transition-state theory on r2SCAN+rVV10 (no better than guessing on published processes) gives the initial uptake of HfCl4 with no inhibitor on pair of bare Cu(111) and, as its reference, amorphous TiO2 with 4.1 OH/nm² (precursor at 10 Pa) (remark: this method missed its lab check on sticking probabilities; first steps on ideal surfaces, not a film's selectivity; one patch of a glass that a learned potential made; the limits are for a further step that takes 1 s or no time; this approach missed its lab check on selectivity; uptake on TiO2 may be too high) a lower limit of log10 of the uptake rate on Cu(111) over that on TiO2 (150 °C) of -3.0, a lower limit of log10 of the uptake rate on Cu(111) over that on TiO2 (250 °C) of -5.5, a lower limit of log10 of the uptake rate on Cu(111) over that on TiO2 (350 °C) of -7.2, a upper limit of log10 of the uptake rate on Cu(111) over that on TiO2 (150 °C) of 0.0, a upper limit of log10 of the uptake rate on Cu(111) over that on TiO2 (250 °C) of 0.0 and a upper limit of log10 of the uptake rate on Cu(111) over that on TiO2 (350 °C) of 0.0.